Calculated properties

PBEsol predicts that Ag2AlCo (space group P3m1, no. 156) (at a pressure of 15 GPa) has a density of states within about 0.2 eV of the Fermi level of 0.582 states/eV per atom, a mean Fermi velocity of 4.342 10⁵ m/s, a spin polarisation near the Fermi level of -20.30 % and a largest spin moment on one atom of 0.743 μB.
LDA gives BrPRu (space group P-6m2, no. 187) (at a pressure of 1.5 GPa) a density of states within about 0.2 eV of the Fermi level of 1.053 states/eV per atom, a spin polarisation near the Fermi level of -15.78 % and a largest spin moment on one atom of 1.330 μB.
LDA predicts that GaIn3P4 (space group I-43m, no. 217) has a density of states within about 0.2 eV of the Fermi level of 0.388 states/eV per atom.
PBEsol gives zinc-blende iron mononitride (space group F-43m, no. 216) a density of states within about 0.2 eV of the Fermi level of 0.643 states/eV per atom and a mean Fermi velocity of 3.715 10⁵ m/s.
LDA predicts that rock-salt niobium nitride has a density of states within about 0.2 eV of the Fermi level of 0.426 states/eV per atom and a mean Fermi velocity of 9.103 10⁵ m/s.
PBEsol gives C5Hf2WZr2 (space group R-3m, no. 166) a density of states within about 0.2 eV of the Fermi level of 0.229 states/eV per atom.
revPBE gives AuZn2 (space group I4/mmm, no. 139) a density of states within about 0.2 eV of the Fermi level of 0.259 states/eV per atom and a mean Fermi velocity of 11.96 10⁵ m/s.
PBEsol predicts that TiCoIr (space group Imma) has a density of states within about 0.2 eV of the Fermi level of 1.330 states/eV per atom.
revPBE gives TiAl3-type InPd3 (space group I4/mmm, no. 139) (starting from I4/mmm structure 2) a density of states within about 0.2 eV of the Fermi level of 0.402 states/eV per atom, a mean Fermi velocity of 6.603 10⁵ m/s and an energy relative to the I4/mmm (form 1) structure of 2.350 meV/atom.
r²SCAN predicts that HfPd2Si4Ta (space group Pm, no. 6) ((100) biaxial strain, ε∥ = +2%, ε⊥ = 0) has a density of states within about 0.2 eV of the Fermi level of 0.289 states/eV per atom, an energy relative to the unstrained cell of 11.26 meV/atom and a mean in-plane stress, positive in tension of 5.448 GPa.
PBEsol gives CoMo (space group R-3m, no. 166) (remark: not the ground state) a density of states within about 0.2 eV of the Fermi level of 1.193 states/eV per atom, a mean Fermi velocity of 4.292 10⁵ m/s and a largest spin moment on one atom of 0.397 μB.
PBE+D3(BJ) gives Sn2S2SeTe (space group P3m1) (+2% biaxial strain in the (0001) plane, other dimensions held) a density of states within about 0.2 eV of the Fermi level of 0.242 states/eV per atom, an energy relative to the unstrained cell of 6.955 meV/atom and a mean in-plane stress, positive in tension of 2.293 GPa.
PBEsol predicts that C2NbTa (space group C2/m, no. 12) has a density of states within about 0.2 eV of the Fermi level of 0.347 states/eV per atom.
PBEsol gives IrMo2 (space group Fm-3m, no. 225) a density of states within about 0.2 eV of the Fermi level of 0.986 states/eV per atom and a mean Fermi velocity of 3.766 10⁵ m/s.
LDA gives Cd3Se2SnTe2 (space group Pm, no. 6) (remark: doubtful) a density of states within about 0.2 eV of the Fermi level of 0.239 states/eV per atom.
LAK gives AlN3P2 (space group Fmm2, no. 42) a density of states within about 0.2 eV of the Fermi level of 0.139 states/eV per atom.
PBE gives C2Si3 (space group Cm, no. 8) a density of states within about 0.2 eV of the Fermi level of 0.114 states/eV per atom.
r²SCAN gives Bi2FeO6Ru (space group R3, no. 146) (+2% (0001) biaxial strain) a density of states within about 0.2 eV of the Fermi level of 0.593 states/eV per atom, a spin polarisation near the Fermi level of 1.81 % and a largest spin moment on one atom of 3.928 μB.
r²SCAN predicts that LaPdSb2 (space group P4/nmm, no. 129) has a density of states within about 0.2 eV of the Fermi level of 0.630 states/eV per atom.
AM05 predicts that Al3GaS4 (space group I-42m, no. 121) (at a pressure of 2.5 GPa) has a density of states within about 0.2 eV of the Fermi level of 0.084 states/eV per atom.
RPBE+D3 predicts that BiLiMg (space group P4/nmm, no. 129) has a density of states within about 0.2 eV of the Fermi level of 0.217 states/eV per atom.
WC gives a sheet of vanadium(III) oxychloride (VOCl) a density of states within about 0.2 eV of the Fermi level of 0.880 states/eV per atom, a spin polarisation near the Fermi level of 100 % and a largest spin moment on one atom of 1.820 μB.
SCAN gives Sn2Si2CGe3 (space group R3m) a density of states within about 0.2 eV of the Fermi level of 0.172 states/eV per atom.
r²SCAN predicts that Au4Pt (space group Immm, no. 71) has a density of states within about 0.2 eV of the Fermi level of 0.324 states/eV per atom.